First-principles data

DFT (PBE) predicts that InPd<sub>2</sub>BiSb<sub>2</sub> [R3m, rhombohedral] has a density of 8.813 g/cc, an average nearest-neighbor distance of 2.824 angstrom, a cell parameter a of 4.669 angstrom, a unit-cell parameter c of 23.36 angstrom and a first-shell ⟨d⟩ at the Pd site of 2.864 angstrom.